Calculated properties

α-NiS (P6$_3$/mmc), (0001) plane strained biaxially by +2.4%
functional: r2SCAN
density of states within about 0.2 eV of the Fermi level: 0.643 states/eV per atom
mean Fermi velocity: 3.546 10⁵ m/s
energy relative to the unstrained cell: 10.72 meV/atom
mean in-plane stress, positive in tension: 5.593 GPa